First-principles data

Compound	Space group	lab value	Theory	Remark	Formation energy [eV per atom]
B3AlP3Sb	Cm	-	LDA	doubtful: it includes the strain energy of another functional's geometry	-0.1
Pb₂CdS₂Se	P3m1, trigonal	-	N12	-	-0.4
In₂Sc₅TiAg₄	I4/mmm, tetragonal	-	PBEsol	-	-0.3
WMo₂O₈	P-3m1, trigonal	-	HSE06	doubtful: it includes the strain energy of another functional's geometry	-1.9
PtTa2S4Se2	C2/m	-	BEEF-vdW	-	-0.8
AuIn₂	P4/mmm, tetragonal	AuIn2 (Fm-3m): formation enthalpy -18 kcal/mol, or -0.26 eV/atom (298.15 K)	r2SCAN	-	-0.2
Ca2P2O7	C2/m	Ca2P2O7 (SOL-A): formation enthalpy -797.5 kcal/mol (298 K)	PBEsol	-	-2.9
CaSc2Ni3	P4/mmm	-	HSE06	-	-0.3
CsAgO₂	C2/c, monoclinic	-	LDA	doubtful: it includes the strain energy of another functional's geometry	-0.9
ZrNbCN	P2₁/m, monoclinic	-	optB88-vdW	doubtful: it includes the strain energy of another functional's geometry	-1.4
Zr₆N	P-31m, trigonal	-	SCAN	-	-0.6
Sc₃In₂AgSe₈	R3m, rhombohedral	-	MACE-MPA-0 (machine-learned potential)	-	-1.1
Ti₃GeN₄O₂	P1, triclinic	-	HSE06	-	-1.6
Y₂N	P-3m1, trigonal	-	WC	-	-1.2
AgPtCu	P4/nmm	-	r²SCAN-L	-	-0.1
YSi2	I4/mmm	-	PET-OMAD-S (machine-learned potential)	-	-0.3
In₂AsSb	P-4m2, tetragonal	-	PET-OMAD-S (machine-learned potential)	-	-0.1
Sr₂HgGe	Fm-3m, cubic	-	r2SCAN	-	-0.7
Mg2HfTaN4	P2/m	-	HSE06	doubtful: it includes the strain energy of another functional's geometry	-1.3
NaAuTe	F-43m, cubic	-	HSE06	-	-0.6
Ta₃Al₅	Fmm2, orthorhombic	-	r2SCAN	-	-0.1
LuInO₃	Imma, orthorhombic	-	r2SCAN	-	-2.7
YScInN3	P3m1	-	LDA	-	-1.5
CaIrRhO6	P312	-	MACE-MPA-0 (machine-learned potential)	-	-1.4
PVO4	I41/amd	-	r2SCAN	-	-2.5
ZrGe₂	Cmcm, orthorhombic	-	LDA	doubtful: it includes the strain energy of another functional's geometry	-0.7
Mn₃PtAs	P-4m2, tetragonal	-	SevenNet-0 (machine-learned potential)	-	0.3
chalcopyrite CdGeP₂	I-42d, tetragonal	formation enthalpy -97.2 kJ/mol, or -0.252 eV/atom	HSE06	-	-0.2
Ni₃V₂O₈	P-1, triclinic	-	MS0	doubtful: it includes the strain energy of another functional's geometry	-1.9
Ti₄NiAl	I422, tetragonal	-	r2SCAN	-	-0.2
SnSi₂Ge₃N₈	Pm, monoclinic	-	r2SCAN	doubtful: two programs disagree under PBEsol	-0.4
Li₅PS	P4/mmm, tetragonal	-	PBEsol	-	-1.0